At the PBE+U level, RbNa₇Fe₂O₆ (space group C2/m) shows a volume of 17 Å³ per atom.